{"formula": "RhCuSe4", "sg": "P2/m", "case": "(100) surface, 14.4 Å film", "xc": "r2SCAN", "average nearest-neighbor distance [Å]": 2.403, "film thickness measured between the outermost atomic centers [Å]": 13.08, "minimum nearest-neighbour distance [Å]": 2.359}
{"formula": "Ga2SeTe2", "sg": "Cc", "case": "(010) surface, 10.5 Å film", "xc": "HSE06", "average nearest-neighbor distance [Å]": 2.465, "film thickness measured between the outermost atomic centers [Å]": 8.151, "minimum nearest-neighbour distance [Å]": 2.231}
{"formula": "Sc2ZrPd", "sg": "P4/mmm", "case": "(110) surface, 9.3 Å film", "xc": "r2SCAN", "average nearest-neighbor distance [Å]": 2.818, "film thickness measured between the outermost atomic centers [Å]": 6.910, "minimum nearest-neighbour distance [Å]": 2.712}
{"formula": "(001) Mg₄VO₅ surface", "sg": "I4/m, #87", "case": "8.5 Å film", "xc": "HSE06", "remark": "not the ground state", "average nearest-neighbor distance [Å]": 2.087, "film thickness measured between the outermost atomic centers [Å]": 6.438, "minimum nearest-neighbour distance [Å]": 2.074}
{"formula": "Mg₂Si (dimagnesium silicide)", "sg": "Pnma, #62", "case": "(010) facet, 10.4 Å film", "xc": "r2SCAN", "average nearest-neighbor distance [Å]": 2.654, "film thickness measured between the outermost atomic centers [Å]": 8.650, "minimum nearest-neighbour distance [Å]": 2.596}
{"formula": "(110) Ba₂MgBi₂ surface", "sg": "Cmc2₁, #36", "case": "9.6 Å film", "xc": "HSE06", "average nearest-neighbor distance [Å]": 3.090, "film thickness measured between the outermost atomic centers [Å]": 9.198, "minimum nearest-neighbour distance [Å]": 2.857}
{"formula": "(001) Pt₃Ag₂ surface", "sg": "I4/mmm, #139", "case": "10.1 Å film", "xc": "r2SCAN", "average nearest-neighbor distance [Å]": 2.789, "film thickness measured between the outermost atomic centers [Å]": 8.036, "minimum nearest-neighbour distance [Å]": 2.787}
{"formula": "CoNi5", "sg": "P4/mmm", "case": "(101) surface, 7.1 Å film", "xc": "r2SCAN", "average nearest-neighbor distance [Å]": 2.368, "film thickness measured between the outermost atomic centers [Å]": 6.156, "minimum nearest-neighbour distance [Å]": 2.309}
{"formula": "(110) Rh₃Co₇ surface", "sg": "Amm2, #38", "case": "3.9 Å film", "xc": "PBEsol", "average nearest-neighbor distance [Å]": 2.361, "film thickness measured between the outermost atomic centers [Å]": 3.453, "minimum nearest-neighbour distance [Å]": 2.266}
{"formula": "(101̄0) Y₃ZnGa₂ surface", "sg": "P3̄m1, #164", "case": "8.6 Å film", "xc": "r2SCAN", "average nearest-neighbor distance [Å]": 2.949, "film thickness measured between the outermost atomic centers [Å]": 7.031, "minimum nearest-neighbour distance [Å]": 2.897}
{"formula": "MgTl2SiTe4", "sg": "I-42m", "case": "(100) surface, 16.7 Å film", "xc": "HSE06", "average nearest-neighbor distance [Å]": 2.801, "film thickness measured between the outermost atomic centers [Å]": 15.69, "minimum nearest-neighbour distance [Å]": 2.507}
{"formula": "MoPt₆Ni₅", "case": "(001)-cut slab, about 11 Å thick ({110} on the underlying tetragonal axes), with Pd for the outermost Ni", "xc": "PBEsol", "average nearest-neighbor distance [Å]": 2.604, "thickness t measured between outermost atomic centres [Å]": 9.780, "substituent–host NN distance in the slab [Å]": 2.605}
{"formula": "lacunar spinel V4GeSe8", "sg": "F-43m", "case": "(001) surface, 5.0 Å film", "xc": "PBEsol", "average nearest-neighbor distance [Å]": 2.418, "film thickness measured between the outermost atomic centers [Å]": 3.022, "minimum nearest-neighbour distance [Å]": 2.384}
{"formula": "(100) Mn₃Co surface", "sg": "I4/mmm, #139", "case": "8.7 Å film", "xc": "PBEsol", "remark": "doubtful", "average nearest-neighbor distance [Å]": 2.396, "film thickness measured between the outermost atomic centers [Å]": 7.066, "minimum nearest-neighbour distance [Å]": 2.369}
{"formula": "CeNi2Si2", "sg": "I4/mmm", "case": "(100) surface, 6.0 Å film", "xc": "PBEsol", "average nearest-neighbor distance [Å]": 2.384, "film thickness measured between the outermost atomic centers [Å]": 4.102, "minimum nearest-neighbour distance [Å]": 2.198}
{"formula": "(110) K₂Pd₃Se₄ surface", "sg": "Fmmm, #69", "case": "10.9 Å film", "xc": "r2SCAN", "average nearest-neighbor distance [Å]": 2.638, "film thickness measured between the outermost atomic centers [Å]": 9.178, "minimum nearest-neighbour distance [Å]": 2.391}
{"formula": "(112̄0) Ti₂Ru₃Sb₂ surface", "sg": "R3m, #160", "case": "6.5 Å film", "xc": "r2SCAN", "average nearest-neighbor distance [Å]": 2.579, "film thickness measured between the outermost atomic centers [Å]": 4.816, "minimum nearest-neighbour distance [Å]": 2.410}
{"formula": "ScHf₂Zn₉", "case": "(100)-cut slab, about 8 Å thick (on the ordered crystal's own axes), with Ag for the outermost Zn", "xc": "PBEsol", "average nearest-neighbor distance [Å]": 2.593, "thickness t measured between outermost atomic centres [Å]": 7.224, "substituent–host NN distance in the slab [Å]": 2.457}
{"formula": "(100) ordered Mg₀.₅Zn₀.₅O surface", "sg": "Pna2₁, #33", "case": "5.7 Å film", "xc": "r2SCAN", "average nearest-neighbor distance [Å]": 1.880, "film thickness measured between the outermost atomic centers [Å]": 3.729, "minimum nearest-neighbour distance [Å]": 1.858}
{"formula": "LaRuZn", "sg": "P-62m", "case": "(10-10) surface, 12.0 Å film", "xc": "r2SCAN", "average nearest-neighbor distance [Å]": 2.657, "film thickness measured between the outermost atomic centers [Å]": 11.15, "minimum nearest-neighbour distance [Å]": 2.568}
{"formula": "(0001) In₂Te surface", "sg": "P3̄m1, #164", "case": "16.6 Å film", "xc": "r2SCAN", "average nearest-neighbor distance [Å]": 3.137, "film thickness measured between the outermost atomic centers [Å]": 14.58, "minimum nearest-neighbour distance [Å]": 3.128}
{"formula": "(112̄0) NbIrCo surface", "sg": "P6₃/mmc, #194", "case": "8.4 Å film", "xc": "r2SCAN", "average nearest-neighbor distance [Å]": 2.458, "film thickness measured between the outermost atomic centers [Å]": 6.343, "minimum nearest-neighbour distance [Å]": 2.352}
{"formula": "La2Pd6Al", "sg": "R-3m", "case": "(0001) surface, 17.4 Å film", "xc": "r2SCAN", "average nearest-neighbor distance [Å]": 2.587, "film thickness measured between the outermost atomic centers [Å]": 15.17, "minimum nearest-neighbour distance [Å]": 2.463}
{"formula": "(0001) Na₃ScBr₆ surface", "sg": "P3̄1c, #163", "case": "6.5 Å film", "xc": "PBEsol", "average nearest-neighbor distance [Å]": 2.694, "film thickness measured between the outermost atomic centers [Å]": 3.991, "minimum nearest-neighbour distance [Å]": 2.643}